r2SCAN+rVV10 predicts that ZrTi6Sn4 (space group P63/mmc) has a volume of 19.4 Å^3/atom.
DFT (r2SCAN) predicts that Mn2FeGaN (space group C2/m) has a volume of 12.0 Å^3/atom.
r2SCAN+rVV10 predicts that MgCdTe2 (space group P-4m2) has a volume of 34.0 Å^3/atom.
MS2 predicts that BaMg3Ga2 (space group C2/m) has a volume of 25.3 Å^3/atom.
DFT (r2SCAN) predicts that V2Cr3Si3 (space group Ibam) has a volume of 12.7 Å^3/atom.
r2SCAN+rVV10 predicts that CuAlSeS (space group I2_12_12_1) has a volume of 19.7 Å^3/atom.
DFT (r2SCAN) predicts that scandium orthotantalate (space group Cmc2_1) has a volume of 12.6 Å^3/atom.
r2SCAN+rVV10 predicts that Sr3In2P4 (space group Pnnm) has a volume of 26.6 Å^3/atom.
DFT (r2SCAN) gives ScReSi (space group Pnma) a volume of 15.9 Å^3/atom.
DFT (r2SCAN) predicts that La3Pd4P4 (space group Immm) has a volume of 19.6 Å^3/atom.
DFT (r2SCAN) predicts that Ba3Sr3Sb2N2 (space group P63/mmc) has a volume of 30.5 Å^3/atom.
DFT (r2SCAN) gives LiMgAg3 (space group P2_1/m) a volume of 17.1 Å^3/atom.